First-principles data

HSE gives a S–In defect pair (S$_{N}$–In$_{Ga}$) in wurtzite gallium(III) nitride (remark: shallow levels aren't counted) a sole stable charge state q of 1 e.